First-principles data

| Formula | Space group | Case | Method | Remark | Result |
|---|---|---|---|---|---|
| α-quartz SiO2 | - | C_O–As_Si, charge 0, spin 1/2, about C1 symmetry, nucleus: O with 1 Si at 1.61 Å and 1 As at 1.80 Å, 2.74 Å from the atom with the most spin | r2SCAN on HSE06 geometries | in a test radical the isotropic part was over 25% off the all-electron value | isotropic part of the ¹⁷O hyperfine tensor -16.6 MHz; anisotropic ¹⁷O hyperfine coupling constant b (A∥ = a + 2b) -5.89 MHz |
| gaseous Co(CO)2(NO)(CNMe) | - | name: dicarbonyl(methyl isocyanide)(nitrosyl)cobalt | binary-encounter-Bethe (BEB) theory on Hartree-Fock orbitals with an ωB97M-V threshold | not checked against measurements; its ionization threshold is unsure; Hartree-Fock's electronic state may differ from DFT's; spin-contaminated | σ_ion (total, electron impact, 8 eV) 0.0605 Å²; σ_ion (total, electron impact, 10 eV) 0.326 Å²; σ_ion (total, electron impact, 12 eV) 0.681 Å²; σ_ion (total, electron impact, 15 eV) 1.38 Å²; σ_ion (total, electron impact, 20 eV) 3.44 Å²; σ_ion (total, electron impact, 30 eV) 8.16 Å² |
| Si_Se point defect in suspended monolayer InSe | - | - | r2SCAN+rVV10 with spin–orbit coupling | such values missed their lab check | (0/−) charge transition level above the VBM 1.53 eV; (0/−) charge transition level below the CBM 0.52 eV; (0/-1) charge transition level relative to the vacuum level -4.71 eV; (−/2−) charge transition level above the VBM 2.45 eV; (−/2−) charge transition level below the CBM -0.41 eV; (-1/-2) charge transition level relative to the vacuum level -3.79 eV |
| L12 Al3Sc | Pm-3m | Au_Al center | DFT (r2SCAN) | not checked against measurements | lowest eigenvalue of the elastic dipole tensor (positive for lattice expansion) -1.0 eV; intermediate principal elastic dipole component (sign convention: positive = expansive) 1.3 eV; largest eigenvalue of the defect force-dipole tensor (positive when the defect expands the lattice) 1.3 eV |
| gas-phase dissociative electron attachment e⁻ + AlMe2(O2CH) → AlMe(O2CH) + CH3⁻ | - | - | ωB97M-V//ωB97X-D3(BJ) | not checked against measurements | 0 K thermochemical threshold energy 3.77 eV |
| zinc-blende InP | F-43m | interstitial P, charge +2, spin 1/2, about C3v symmetry, nucleus: P with 4 In at 2.50 to 2.57 Å, 4.93 Å from the atom with the most spin, mean of 3 alike | hybrid DFT (HSE06) | this charge is never the stable one; the isotropic part lacks core polarization | ³¹P principal hyperfine coupling constant (smallest in magnitude) 16.4 MHz; ³¹P hyperfine parameter Ayy (principal value of intermediate magnitude) 16.4 MHz; largest-magnitude eigenvalue of A(³¹P) 27.6 MHz |
| bare TiN(100) | - | reaction RuCp2 → C10H9Ru* + H* (by C-H scission, on the surface's metal atoms; RuCp2 = bis(cyclopentadienyl)ruthenium) at a full inhibitor layer of trimethoxy(propyl)silane (bound by Si(nPr)(OMe)3 → SiC5H13O2* + CH3O*; 1.7 per nm²), less one molecule per cell,, 1.78 nm² cell | r2SCAN+rVV10 | not checked against measurements; other bonds change too | energy change of reaction from isolated reactants to adsorbed products -0.18 eV |
| HfO2(-111) (monoclinic, clean surface) | - | surface O atom (bonded to 3 Hf, and to Hf of the adsorbate; 0.4 Å below the adsorbate-free surface's top heavy atom) beside intact adsorbed HfCl4, surface coverage 0.76 nm⁻² | r2SCAN+rVV10 | partly dissociated, with a bond stretched by over 18% | d_min(O–Hf) 2.10 Å; longest O–Hf bond length 2.56 Å; O–Hf bond length to the adsorbate 2.10 Å |
| amorphous multicomponent oxide with In, Ga and Zn cations in a mole ratio of 5:1:6 | - | O atom (bonded to 1 In, 1 Ga and 2 Zn; 3.38 Å from the defect) at an O vacancy (charge +2; the missing O was bonded to 2 In and 2 Zn; nearest metals Zn at 2.3 Å, In at 2.4 Å, Zn at 2.5 Å, In at 2.6 Å and Zn at 3.0 Å) | HSE06 on r2SCAN geometries | such values missed their lab check; a learned potential made the glass; the sign means little, as η is near 1 | oxygen-17 quadrupolar coupling C_Q 2.33 MHz |
| Gd-substituted m-phase ZrO2 (P21/c) with a Gd cation fraction of 12.5% and a compensating O-vacancy fraction of 3.12% | - | epitaxial constraint: polar phase (111), biaxial strain +2%, orientation of lowest energy for this phase, 1 SQS, Zr28Gd4O62 | r2SCAN+rVV10 | - | cell volume divided by the number of cation sites 34.97 Å^3; half the trace of the in-plane stress tensor (tensile positive) -1.2 GPa |
| RhAl | Pm-3m | randomly placed interstitial O atoms, 2.8 per 100 lattice sites | DFT (PBEsol) | - | Fermi-level DOS per atom 0.24 states/(eV atom) |
| amorphous indium gallium oxide with an atomic In:Ga ratio of 3:1 | - | O atom (bonded to 3 In at 2.05 to 2.13 Å), sample 3, generated by quenching, no defect introduced | DFT (r2SCAN) | such values missed their lab check; a learned potential made the glass | oxygen-17 quadrupolar coupling C_Q 5.58 MHz; EFG asymmetry parameter η 0.19 |
| wurtzite AlN | P63mc | Ru on Al's site, in its lowest form at each charge | hybrid DFT (HSE06) | the spin is unsure; not checked against measurements | charge-state -1 relaxation volume, Fermi level pinned to the valence band edge 6.5 Å^3; relaxation volume for q = -1, EF at the CBM -0.5 Å^3; change in formation energy per unit tensile biaxial strain in the (001) plane for charge state -1 with the Fermi level at the valence band maximum -353 meV/%; dE^f/dε under [100] uniaxial tension, charge state -1, EF = EV -125 meV/% |
| Cl-modified Cu(110) (1.4 Cl nm⁻² added to the bare surface) | - | recoil ejection of Cl from the surface, 0.72 nm² slab at 0 K, outermost Cl launched along the outward normal, 2 bonds to substrate Cu | r2SCAN molecular dynamics | not checked against measurements | residual outward Ek of escaped Cl (est., E_recoil = 5.516 eV) 1.69 eV |
| amorphous multicomponent oxide with In, Ga and Zn cations in a mole ratio of 2:1:1 | - | O atom (bonded to 3 In and 1 Zn at 2.06 to 2.29 Å), sample 5, generated by quenching, no defect introduced | LAK on r2SCAN geometries | such values missed their lab check; a learned potential made the glass; the sign means little, as η is near 1 | oxygen-17 quadrupolar coupling C_Q 2.84 MHz |
| a free-standing (111) film of 2 cation layers cut from polar orthorhombic (Pca21) ZrO2 | - | polar axis c, 1×2 cell, with 1 × (O²⁻ added on the positive face and O²⁻ taken off on the negative face) per 92 Å² cell, faces named by its polarization as cut | HSE06 on r2SCAN+rVV10 geometries | not checked against measurements | energy of the parent bulk crystal relative to the bulk monoclinic (P21/c) phase 62.7 meV per cation |
| amorphous multicomponent oxide with In, Ga and Zn cations in a mole ratio of 4:2:3 | - | O atom (neighbours Ga at 1.82 Å (which has 4 O), Ga at 1.85 Å (4 O), In at 2.07 Å (5 O); 2.33 Å from the defect) at an O vacancy (charge +2; the missing O was bonded to 2 In, 1 Ga and 1 Zn; nearest metals Ga at 2.0 Å, In at 2.1 Å, In at 2.5 Å, Zn at 2.6 Å and Zn at 3.2 Å) | LAK ΔSCF on r2SCAN geometries | not checked against measurements; a learned potential made the glass; without the cell's charged background, about 0.2 eV higher per unit of positive charge | O 1s XPS binding energy shift vs. the mean over O atoms in the defect-free film 0.58 eV |
| α-Al2O3 | - | V_Al–Si_Al, charge +1, spin 3/2, about C3 symmetry, nucleus: O with 4 Al at 1.86 to 2.07 Å, 2.28 Å from the atom with the most spin, mean of 3 alike | r2SCAN on HSE06 geometries | the ground state is unsure | CQ(¹⁷O) 3.47 MHz; Voronoi spin population of the atom 0.161 electrons |
| cubic Al3Li | Pm-3m | exactly stoichiometric | PBEsol + transition-state theory with r2SCAN vibrations | the same calculation in r2SCAN missed its lab check on diffusion in compounds; a lower path may exist | activation energy for net-transport (not tracer) diffusion of Li at 300 °C 1.87 eV; log10 D_Li (cm²/s) at 100 °C, net transport, not tracer -25.0; log10 D_Li (cm²/s) at 300 °C, net transport, not tracer -16.2; log10 D_Li (cm²/s) at 400 °C, net transport, not tracer -13.7 |
| c-Si | - | N_Si–Au_Si, charge -1, spin 1/2, about Cs symmetry, nucleus: Si with 3 Si at 2.31 to 2.35 Å and 1 Au at 2.38 Å, 2.38 Å from the atom with the most spin, mean of 2 alike | PBEsol on HSE06 geometries | - | Voronoi spin population of the atom 0.143 electrons |
| P21/c monoclinic phase of HfO2 with Sn dopants occupying 6.25% of cation sites | - | zero stress, one Hf30Sn2O64 special quasirandom structure (SQS) | r2SCAN+rVV10 | not checked against measurements | theoretical energy band gap (counting any defect levels) 4.28 eV |
| B in place of Al paired with Sc in place of Al at the 180° domain wall on (10-10) in wurtzite AlN | - | the zigzag inversion boundary IDB*, charge 0, defect at (0.333, 0.667, 0) and (-0.333, 0.333, -0.5) of the non-polar parent's cell, one defect per 93 Å² of wall | LDA on r2SCAN+rVV10 geometries | not checked against measurements | defect–domain-wall binding energy (positive = attractive) 0.126 eV; absolute energy difference between the two domains 0.082 eV |
| gas-phase electron-impact dissociative ionization e + FeF(CO)2 → Fe(CO)2⁺ + F + 2e | - | - | PBE0-D3(BJ)//ωB97X-D3(BJ) | not checked against measurements; a ground state's spin is unsure | 0 K thermochemical threshold energy 11.42 eV |
| amorphous multicomponent oxide with In, Ga and Zn cations in a mole ratio of 10:1:1 | - | In atom (bonded to 6 O at 2.08 to 2.52 Å), sample 3, generated by quenching, no defect introduced | r2SCAN with semicore states | such values missed their lab check, which had only other elements; a learned potential made the glass | ¹¹⁵In nuclear quadrupole coupling constant (C_Q) -260 MHz |
| post-reaction complex of the ligand exchange RhCl(CO)2 + Si2H6 → RhH(CO)2 + SiH3SiH2Cl in the gas phase | - | calculated as a singlet | ωB97X-D3(BJ) | - | ΔS with respect to the free reactants at 298 K and 1 bar -162.7 J/(mol K); length of the shorter additional bond between the reactants (Rh-Si) 2.26 Å; Rh–Si Mayer bond order (shorter extra bond linking the reactants) 0.93; Rh···Si separation in the longer of the additional bonds joining the reactants 2.35 Å; Rh–Si Mayer bond order (longer extra bond linking the reactants) 0.81; Hirshfeld partial charge summed over the first reactant's atoms 0.09 e |
| wet-chemical oxidation of the Si-H bond in a SiH2(SiH3)-H cluster representing silicon by aqueous HO2⁻ | - | stepwise oxidative pathway, 1 M etchant, 3 added explicit waters | ωB97M-V/SMD//B3LYP-D4 | this method missed its lab check | activation free energy at 25 °C (largest rise from the reactants or any earlier minimum) 84.6 kJ/mol; lg(k/s⁻¹) per bond from Eyring theory at 25 °C and c(etchant) = 1 mol/L -2.0; decimal logarithm of the second-order Eyring rate coefficient per bond in dm³ mol⁻¹ s⁻¹ at 25 °C and infinite dilution -2.0 |
| tetragonal (P42/nmc) HfO2 with Er on 6.25% of the cation sites and compensating vacancies on 1.56% of the O sites | - | clamped to the polar phase's (111) plane at -2% biaxial strain, in its own lowest orientation, one quasi-random Hf30Er2O63 cell | r2SCAN+rVV10 | the tetragonal cell is distorted, and is tetragonal only on average | cell volume divided by the number of cation sites 33.40 Å^3; half the trace of the in-plane stress tensor (tensile positive) -1.2 GPa |
| Pd_S point defect in suspended monolayer 1T-SnS2 | - | - | rev-vdW-DF2 | a lower bound, as the guest's own compounds aren't counted; not checked against measurements | neutral defect formation energy (Sn-rich, Pd from fcc Pd) 1.05 eV; neutral defect formation energy (S-rich, Pd from fcc Pd) 1.61 eV |
| the aqueous cleavage of the Si-Si bond of SiH2F-SiH3 (a cluster model of silicon) by HF | - | 3 further explicit waters, etchant at 1 mol/L, associative path | DLPNO-CCSD(T)/CBS//B3LYP-D4 plus ωB97M-V/SMD solvation | this method missed its lab check; the change with temperature is unreliable | lg(k/s⁻¹) per bond from Eyring theory at 80 °C and c(etchant) = 1 mol/L -2.4 |
| OH-terminated a-WO3 (4.1 OH/nm²) as a model for tungsten native oxide | - | dichlorobis(cyclopentadienyl)hafnium adsorbed, simulation cell cross-section 1.46 nm² | transition-state theory on rev-vdW-DF2//r2SCAN+rVV10 | not checked against measurements; one patch of a glass that a learned potential made | Arrhenius activation energy Ea,des for desorption of the intact molecule, T = 250 °C 0.80 eV; base-10 logarithm of the rate constant for desorption of the intact molecule in s⁻¹ at 150 °C 8.4; base-10 logarithm of the rate constant for desorption of the intact molecule in s⁻¹ at 250 °C 10.2; base-10 logarithm of the rate constant for desorption of the intact molecule in s⁻¹ at 350 °C 11.4; base-10 logarithm of the rate constant for desorption of the intact molecule in s⁻¹ at 450 °C 12.3 |
| an O vacancy near the interface of nitrided SiO2 on the polar faces of 4H-SiC | - | 4.3 Å into the amorphous SiO2 from interface 2, the C face, (000-1), of 4H-SiC against nitrided SiO2, at a site bonded to 2 Si | HISS | one site in one model; not converged with the cell's size; the same calculation in HSE06 missed its lab check | +2/0 trap level above the valence band edge of 4H-SiC 0.45 eV |
| *COH → *CO + *H on Mo3Si(110) (Si-terminated) | - | - | r2SCAN+rVV10//rev-vdW-DF2 | the same calculation in rev-vdW-DF2 missed its lab check | activation barrier relative to the adsorbed reactant 0.43 eV |